First-principles data

DFT-r2SCAN predicts that Si substituting for Ti at the (131) twin boundary in C54 TiSi2 (substituting for Ti 1.3 Å from the boundary plane, one antisite atom per 0.73 nm², with a the shortest axis and c the longest) (remark: not checked against measurements) has an energy change on moving the solute from a substitutional site in bulk TiSi2 to the segregation site of -0.67 eV.